Computed values

ScZrIn in #107
functional: HISS
computed electronic band gap: 0.00 eV